Within PBEsol, Y2Pt3PdGa4 (#21) is found to have a density of electronic states g(E) within roughly 0.4 eV on either side of the Fermi level of 0.530 states/eV per atom.
CaAs2 (#11) was studied in r2SCAN, where its B0 equals 51 GPa.
Within LDA, MnPt2Sn4 (R-3m) (remark: doubtful: it includes the strain energy of another functional's geometry) is found to have a ΔHf of -0.21 eV/atom.
Rb2TaF2Br4 (#12) was studied in HSE06 (remark: doubtful: it includes the strain energy of another functional's geometry), where its ΔHf equals -2.04 eV/atom.